calcium tungstate (I4_1/a)
functional: LDA
remark: doubtful: it includes the strain energy of another functional's geometry
ΔE_f: -2.97 eV atom⁻¹
experiment: formation enthalpy = -1645.2 kJ/mol, or -2.8418 eV/atom (single crystal, 298 K)

V6Sn2O (P-3m1)
functional: LDA
remark: doubtful: it includes the strain energy of another functional's geometry
ΔE_f: -0.60 eV atom⁻¹

CaInSCl (R3m)
functional: optPBE-vdW
ΔE_f: -1.74 eV atom⁻¹

Cs2SiP2 (Ibam)
functional: GGA-PBEsol
ΔE_f: -0.53 eV atom⁻¹

vanadium monoboride (I4_1/amd)
functional: PET-OMAD-S (machine-learned potential)
ΔE_f: -0.90 eV atom⁻¹
experiment: VB (Cmcm): formation enthalpy = -138.49 kJ/mol, or -0.71768 eV/atom (298 K)

BaScAgS2Se (Cmcm)
functional: optB88-vdW
remark: doubtful: it includes the strain energy of another functional's geometry
ΔE_f: -1.63 eV atom⁻¹

MgCd2SnO4 (R3m)
functional: GGA-PBEsol
ΔE_f: -1.33 eV atom⁻¹

Ti2Fe (Cmcm)
functional: LDA
remark: doubtful: it includes the strain energy of another functional's geometry
ΔE_f: -0.33 eV atom⁻¹

InGaBi2S2 (Cm)
functional: r2SCAN+D3(BJ)
ΔE_f: -0.46 eV atom⁻¹

ordered Si0.1Ge0.9 (I-4m2)
functional: r2SCAN+rVV10
ΔE_f: 0.00 eV atom⁻¹

In6AlAs7 (I-4m2)
functional: SOGGA11
remark: doubtful: it includes the strain energy of another functional's geometry
ΔE_f: -0.22 eV atom⁻¹

GeIn2S2Te2 (R3m)
functional: vdW-DF3-opt2
ΔE_f: -0.37 eV atom⁻¹

Ca2InIO6 (R3)
functional: SevenNet-0 (machine-learned potential)
ΔE_f: -1.63 eV atom⁻¹

ZnSbS (Pmn2_1)
functional: AM05
remark: doubtful: it includes the strain energy of another functional's geometry
ΔE_f: -0.19 eV atom⁻¹

CsKBiF6 (P3m1)
functional: HSE06
ΔE_f: -2.43 eV atom⁻¹

ReFeB2 (Amm2)
functional: SCAN
remark: doubtful: it includes the strain energy of another functional's geometry
ΔE_f: -0.19 eV atom⁻¹

BaBi2O4 (Cmcm)
functional: GGA-PBEsol
ΔE_f: -1.65 eV atom⁻¹

Cu5As (Cmmm)
functional: HSE06
ΔE_f: -0.02 eV atom⁻¹

Y4Al3GaO12 (P-1)
functional: r²SCAN
ΔE_f: -3.48 eV atom⁻¹

ordered Cs0.5Rb0.5Se (Pmc2_1)
functional: optB88-vdW
ΔE_f: -1.19 eV atom⁻¹

Pb4Hg2Se4TeS (Cm)
functional: r2SCAN+rVV10
ΔE_f: -0.36 eV atom⁻¹

Co3Ag2Al (C2/m)
functional: BEEF-vdW
ΔE_f: 0.18 eV atom⁻¹

In3Al4As7 (R3m)
functional: HSE06
remark: doubtful: it includes the strain energy of another functional's geometry
ΔE_f: -0.50 eV atom⁻¹

ReO3-type calcium hexafluorozirconate
functional: r2SCAN+rVV10+SOC
ΔE_f: -4.12 eV atom⁻¹

Ga2Al2PBi3 (R3m)
functional: LDA
ΔE_f: -0.02 eV atom⁻¹

NiCu3 (Pmmm)
functional: RPA@PBEsol
remark: doubtful: it includes the strain energy of another functional's geometry
ΔE_f: 0.01 eV atom⁻¹

NaAg2Cl3 (I4/mmm)
functional: PET-OMat-S (machine-learned potential)
ΔE_f: -1.03 eV atom⁻¹

Fe2BC (Amm2)
functional: r2SCAN+rVV10
ΔE_f: 0.15 eV atom⁻¹

Rb3AuCl2 (Immm)
functional: PET-OMAD-S (machine-learned potential)
ΔE_f: -1.31 eV atom⁻¹

MoPt2Cu (P4/mmm)
functional: LDA
ΔE_f: -0.31 eV atom⁻¹

Ga5N4Sb (Cm)
functional: GGA-PBEsol
ΔE_f: -0.20 eV atom⁻¹

La2AlSi (Pmc2_1)
functional: vdW-DF3-opt2
ΔE_f: -0.60 eV atom⁻¹